First-principles data

r2SCAN run on ZrPt5Sb (P4/mmm), Sc_Zr, substituted fraction x = 1/4 finished: density of states N(E) averaged over approximately E_F ± 0.4 eV = 0.377 states/eV per atom